compound & space group & theory & result \\
\hline
TaCoZn & Cmcm & DFT (r2SCAN) & average Bader volume per Ta atom 14.3 Å^3; average Bader volume per Co atom 14.4 Å^3; average Bader volume per Zn atom 12.4 Å^3 \\
Rb$_{3}$BiPa$_{2}$O$_{9}$ & P-3m1 & r2SCAN shifted to the HSE06 gap & long-wavelength refractive index 2.09; high-frequency relative permittivity 4.36; RI at 589 nm 2.18; Δn(λ → ∞) 0.005; refractive-index anisotropy at 589 nm 0.006; reciprocal dispersive power 14 \\
YV$_{4}$Fe$_{8}$ & I4/mmm & DFT (r2SCAN) & intraband plasma frequency 2.47 eV; RMS Fermi velocity 2.48 ×10⁵ m/s; product of electrical resistivity ρ and carrier mean free path λ 22.0 ×10⁻¹⁶ Ω m²; lowest Drude plasma frequency 2.27 eV; highest plasma frequency ω$_{p}$ in any direction 2.82 eV; ρλ product along the best axis 18.0 ×10⁻¹⁶ Ω m² \\
CsKPbSe$_{2}$ & C2/m & r2SCAN+rVV10 & abs(C$_{Q}$) for K 3.60 MHz; maximum potassium nuclear quadrupole resonance (NQR) frequency 1.82 MHz; EFG V$_{zz}$ (Pb) -22.9 ×10²¹ V/m²; quadrupole asymmetry parameter for lead 0.20 \\
K$_{3}$Co(CN)$_{6}$ & P2$_{1}$/c & DFT (r2SCAN) & dE_g/dP 36.8 meV/GPa; calculated band-gap deformation potential dE_g/d ln V -0.70 eV; calculated derivative of the smallest direct gap with respect to ln V -0.74 eV; bulk modulus 19.2 GPa \\
NiV$_{2}$S$_{4}$ & C2/m & DFT (r2SCAN) & EFG V$_{zz}$ (Ni) -2.06 ×10²¹ V/m²; quadrupole asymmetry parameter for nickel 0.10; abs(C$_{Q}$) for Ni 8.06 MHz; maximum nickel nuclear quadrupole resonance (NQR) frequency 4.04 MHz; EFG V$_{zz}$ (V) 1.48 ×10²¹ V/m²; quadrupole asymmetry parameter for vanadium 0.95 \\
NaZr2(PO4)3 & R-3c & r2SCAN shifted to the HSE06 gap & long-wavelength refractive index 1.65; high-frequency relative permittivity 2.72; RI at 589 nm 1.67; Δn(λ → ∞) 0.012; refractive-index anisotropy at 589 nm 0.013; reciprocal dispersive power 49 \\
MgCrB$_{14}$ & Imma & DFT (r2SCAN) & intraband plasma frequency 1.94 eV; RMS Fermi velocity 3.19 ×10⁵ m/s; product of electrical resistivity ρ and carrier mean free path λ 45.4 ×10⁻¹⁶ Ω m²; lowest Drude plasma frequency 1.78 eV; highest plasma frequency ω$_{p}$ in any direction 2.08 eV; ρλ product along the best axis 41.0 ×10⁻¹⁶ Ω m² \\
Ba$_{2}$Zr$_{6}$BBr$_{17}$ & I4/m & r2SCAN+rVV10 & EFG V$_{zz}$ (Ba) -8.62 ×10²¹ V/m²; quadrupole asymmetry parameter for barium 0.00; abs(C$_{Q}$) for Ba 49.2 MHz; maximum barium nuclear quadrupole resonance (NQR) frequency 24.6 MHz; EFG V$_{zz}$ (B) 0.046 ×10²¹ V/m²; quadrupole asymmetry parameter for boron 0.00 \\
LiInF$_{4}$ & Pbcn & DFT (r2SCAN) & EFG V$_{zz}$ (Li) -0.06 ×10²¹ V/m²; quadrupole asymmetry parameter for lithium 0.71; abs(C$_{Q}$) for Li 0.058 MHz; maximum lithium nuclear quadrupole resonance (NQR) frequency 0.031 MHz; EFG V$_{zz}$ (In) 5.94 ×10²¹ V/m²; quadrupole asymmetry parameter for indium 0.63 \\
SrZnIn & Pnma & DFT (r2SCAN) & PDOS(E$_{F}$) of strontium 4d orbitals per eV per atom of Sr 0.63; PDOS(E$_{F}$) of zinc 3d orbitals per eV per atom of Zn 0.011; PDOS(E$_{F}$) of indium 5s orbitals per eV per atom of In 0.030; PDOS(E$_{F}$) of indium 5p orbitals per eV per atom of In 0.83 \\
ScMgHf & P4/nmm & DFT (r2SCAN) & average Bader volume per Sc atom 15.7 Å^3; average Bader volume per Mg atom 24.8 Å^3; average Bader volume per Hf atom 28.4 Å^3 \\
Hf$_{3}$Pd$_{2}$Zn$_{7}$ & R-3m & DFT (r2SCAN) & average Bader volume per Hf atom 16.7 Å^3; average Bader volume per Pd atom 18.5 Å^3; average Bader volume per Zn atom 14.7 Å^3 \\
Ta$_{2}$Nb$_{6}$W & P-1 & DFT (r2SCAN) & average Bader volume per Ta atom 18.8 Å^3; average Bader volume per Nb atom 16.9 Å^3; average Bader volume per W atom 20.4 Å^3 \\
SrCuZn2Ga & Imm2 & DFT (r2SCAN) & average net Bader charge per Sr atom 1.37 e; average net Bader charge per Cu atom -0.58 e; average net Bader charge per Zn atom -0.27 e; average net Bader charge per Ga atom -0.26 e \\
trigonal CeCsF$_6$Na & No. 163 & DFT (r2SCAN) & E$_{hull}$ 48 meV atom⁻¹; cohesion energy 4.78 eV atom⁻¹; density ρ 3.40 g/cm3 \\
Tl$_{2}$PbIn$_{2}$Cl$_{6}$ & C2/m & r2SCAN+rVV10 & energy offset between the first and second valence bands 0.71 eV \\
RbOs$_{3}$O$_{9}$ & P6/mmm & DFT (r2SCAN) & bandgap calculated with spin–orbit coupling (SOC) 0.00 eV \\
LaTiVO$_{6}$ & P3 & DFT (r2SCAN) & average net Bader charge per La atom 2.30 e; average net Bader charge per Ti atom 2.30 e; average net Bader charge per V atom 2.35 e; average net Bader charge per O atom -1.16 e \\
ScPt$_{2}$Au & P4/mmm & DFT (r2SCAN) & volume-normalised absorption cross-section of a small spherical particle in water over 400–700 nm 7.5 μm²/μm³; volume-normalised absorption cross-section of a small spherical particle in water over 700–1350 nm 1.3 μm²/μm³ \\
Sc$_{4}$Ni$_{2}$Cu & R-3m & DFT (r2SCAN) & density of electronic states at ε$_{F}$ 0.70 per eV per atom \\
Y$_{4}$RuRh & I4$_{1}$/amd & DFT (r2SCAN) & wavelength of the dip in reflectivity 540 nm; reflectance at the dip minimum 42 % \\
Na$_{3}$Sr$_{2}$SbO$_{6}$ & C2/m & DFT (r2SCAN) & volume 14 A^3/atom \\
Mg$_{4}$RhCu & P4/mmm & DFT (r2SCAN) & second-order elastic constant C$_{11}$ 130 GPa; second-order elastic constant C$_{12}$ 51.8 GPa; second-order elastic constant C$_{13}$ 47.1 GPa; second-order elastic constant C$_{33}$ 74.6 GPa; second-order elastic constant C$_{44}$ 64.6 GPa; second-order elastic constant C$_{66}$ 61.1 GPa \\